formula	system	theory	remark	potential energy gained by the system at time 60.1 fs [eV]	potential energy gained by the system at time 91.1 fs [eV]	potential energy gained by the system at time 164.9 fs [eV]	potential energy gained by the system at time 200.9 fs [eV]	potential energy gained by the system at time 236.9 fs [eV]	potential energy gained by the system at time 308.9 fs [eV]
initially bare Si(100), with buckled dimers (p(2×2)), after adding 10.2 Cl per nm²	one impact of a neutral 25 eV Ar atom, incident along the normal, aimed at a point 0.1 Å from the middle of the widest gap between the top atoms, on a line that passes 0.29 Å from Cl 1.1 Å below the top and 0.60 Å from Si 3.0 Å below the top, slab at 0 K, depths below the host's highest atom, negative above it	r2SCAN molecular dynamics	one trajectory, not a mean	7.36	12.66	15.36	15.43	13.40	13.11